First-principles data

Calculations on gaseous Sn(OtBu)3 (name: tris(tert-butoxo)tin) with ωB97X-D3(BJ) yield a charge on the Sn atom from Hirshfeld population analysis (HPA) of 0.57 e, a Hirshfeld charge on each tert-butoxo ligand of -0.19 e, a spin population (Hirshfeld) of the tin atom of 0.56 and a Hirshfeld spin population on each tert-butoxo ligand of 0.15.

With ωB97X-D3(BJ), we obtain for gaseous SnHI3⁺ (doublet, cation of: hydridotriiodotin) a charge on the Sn atom from Hirshfeld population analysis (HPA) of 0.46 e, a charge on the H atom from Hirshfeld population analysis (HPA) of 0.01 e, a least positive Hirshfeld partial charge among the iodine atoms of 0.10 e, a highest net charge on an individual iodine atom from Hirshfeld population analysis of 0.22 e, a spin population (Hirshfeld) of the tin atom of 0.01 and a spin population (Hirshfeld) of the hydrogen atom of 0.00.

Calculations on gaseous SnMe(OH)2 (name: dihydroxo(methyl)tin) with ωB97X-D3(BJ) yield a charge on the Sn atom from Hirshfeld population analysis (HPA) of 0.54 e, a q_Hirshfeld(CH₃) of -0.05 e, a Hirshfeld (stockholder) charge on each hydroxo group of -0.24 e, a spin population (Hirshfeld) of the tin atom of 0.61, an integrated Hirshfeld spin density on the methyl group of 0.18 and an integrated spin density per hydroxyl ligand (Hirshfeld partitioning) of 0.10.

With ωB97X-D3(BJ), we obtain for gaseous SnMe3(NEt2)⁺ (doublet, cation of: (diethylamido)trimethyltin) a charge on the Sn atom from Hirshfeld population analysis (HPA) of 0.62 e, a sum of Hirshfeld atomic charges within each CH3 ligand of -0.03 e, a Hirshfeld charge on the NEt2 ligand of 0.48 e, a spin population (Hirshfeld) of the tin atom of 0.02, a spin population (Hirshfeld) of each Me ligand of 0.01 and a Hirshfeld spin on the diethylamide ligand of 0.96.

With ωB97X-D3(BJ), we obtain for gaseous SnMe3(GeH3) (name: (germyl)trimethyltin) a charge on the Sn atom from Hirshfeld population analysis (HPA) of 0.42 e, a sum of Hirshfeld atomic charges within each CH3 ligand of -0.12 e and a Hirshfeld charge on the germyl ligand of -0.07 e.

Calculations on gaseous SnCl3Br (name: bromotrichlorotin) with ωB97X-D3(BJ) yield a charge on the Sn atom from Hirshfeld population analysis (HPA) of 0.53 e, a q_Hirshfeld per Cl atom of -0.15 e and a charge on the Br atom from Hirshfeld population analysis (HPA) of -0.09 e.

Calculations on gaseous SnCl3(NiPr2) (name: trichloro(diisopropylamido)tin) with ωB97X-D3(BJ) yield a charge on the Sn atom from Hirshfeld population analysis (HPA) of 0.57 e, a least positive Hirshfeld partial charge among the chlorine atoms of -0.19 e, a highest net charge on an individual chlorine atom from Hirshfeld population analysis of -0.17 e and a Hirshfeld charge on the diisopropylamido ligand of -0.04 e.

Calculations on gaseous SnMeBr2 (name: dibromo(methyl)tin) with ωB97X-D3(BJ) yield a charge on the Sn atom from Hirshfeld population analysis (HPA) of 0.41 e, a q_Hirshfeld(CH₃) of -0.04 e, a q_Hirshfeld per Br atom of -0.18 e, a spin population (Hirshfeld) of the tin atom of 0.59, an integrated Hirshfeld spin density on the methyl group of 0.18 and an unpaired spin population on each bromine from Hirshfeld analysis of 0.12.